{"formula": "free-standing (100) slab of tetragonal (P42/nmc) ZrO2 with 8 cation layers", "case": "indices based on a 3.6 × 3.6 × 5.2 Å unit cell, F substituted for 2 O per 37 Å² on each face, 2 F per O removed", "xc": "r2SCAN+rVV10", "remark": "not checked against measurements", "mean F–cation distance for F atoms bonded to 1 cation at the surface [Å]": 1.89, "⟨q_Bader⟩ for surface F coordinated by 1 cation [e]": -0.66, "mean d(M–F_3c) at the surface [Å]": 2.31, "mean Bader charge qB of μ_3-F at the surface [e]": -0.79, "mean d(M–O_3c) at the surface [Å]": 2.10, "mean Bader charge qB of μ_3-O at the surface [e]": -1.29}